Computed values

ωB97X-D3(BJ) predicts that gaseous V(SiH3)Cl3⁻ (triplet, anion of: trichloro(silyl)vanadium) has a V-Si distance of 2.496 Å, a V-Cl distance (center to ligand) of 2.239 Å, a smallest Cl-V-Cl angle of 114 degrees, a largest Cl-V-Cl angle of 115 degrees and a Cl-V-Si angle of 104 degrees.